formula & symmetry & functional & hole conductivity effective mass (directional harmonic mean) [m₀] \\
\hline
monoclinic Bi2 S3 Sb1 Sc1 Te3 & #8 & r²SCAN+rVV10 & 0.229 \\
Li2Al2Si3GeO12 & P1 & PBE+D3(BJ) & 2.176 \\